DFT results

At the GGA-PBE level, Al2InGaO6 [P-6m2, #187] (constrained to the Sc2InGaO6 lattice) shows a mean distance to the closest neighbouring atom of 2.064 Å and an avg. NN distance at the Al site (6 neighbors) of 2.171 Å. According to LDA, NaZn2Ga2 [I4/mmm, #139] has a DOS near EF (about ±0.2 eV) of 0.414 states/eV per atom. At the LAK level, a sheet of hafnium diselenide (HfSe2) shows a calculated Eg (direct) of 2.049 eV. According to PBE+D3(BJ), Re2S3Te [P3m1, #156] has a calculated density of 8.863 g/cm³, a mean distance to the closest neighbouring atom of 2.445 Å, an a-axis lattice constant of 3.226 Å, a lattice constant c of 12.39 Å and an avg. NN distance at the Re site (6 neighbors) of 2.483 Å. At the r²SCAN level, cobalt monophosphide (CoP) [P-6m2, #187] shows an E_f of -0.26 eV/atom. Experiment gives CoP (Pnma) a formation enthalpy of -125.6 kJ/mol (298 K, relative to white phosphorus). According to LAK, cubic double perovskite Sr2MnMoO6 has a total magnetic moment per atom of 0.42 μ_B/atom. At the PET-OMat-S (machine-learned potential) level, Rb4CuAsBr3 [P-6m2, #187] (remark: without LO-TO splitting) shows a highest Γ-point phonon frequency of 396 cm⁻¹. At the GGA-PBEsol level, Sc3AlN4 [C2/m, #12] ((001)-plane biaxial strain: -1.6%) shows a strain-induced change in total energy of 8.381 meV/atom and a mean in-plane stress (negative in compression) of -8.243 GPa. At the GGA-PBE level, Zr3CN2 [C2/m, #12] (+3% [100] uniaxial strain) shows an a-axis lattice constant of 17.52 Å, a b of 3.259 Å, a lattice constant c of 5.650 Å, a calculated density of 6.871 g/cm³, a mean distance to the closest neighbouring atom of 2.306 Å and a shortest bond length from C to its first coordination sphere of 2.294 Å. At the vdW-DF-cx level, Cr3Fe3Sn2 [P-6m2, #187] (uniaxial ε_[0001] = +2%, ε⊥ = 0) shows a DOS near EF (about ±0.2 eV) of 0.698 states/eV per atom, a spin polarization ratio near the Fermi energy of 16.10 % and a largest on-site spin moment of 2.225 Bohr magnetons. According to GGA-PBEsol, Sn3PbGe4Si4 [Cm, #8] (uniaxial ε_[010] = +1%, ε⊥ = 0) has a DOS near EF (about ±0.4 eV) of 0.068 states/eV per atom, a strain-induced change in total energy of 0.820 meV/atom and a uniaxial stress (tension positive) of 1.127 GPa. At the B3PW91 level, SiGe [Imm2, #44] shows a calculated band gap of 1.17 eV. When Si0.5Ge0.5 (alloy, amorphous) is measured, the optical gap is 1.43 eV (film, hydrogenated a-Si,Ge:H, about 50 at.% Ge, magnetron sputtered, Tauc plot).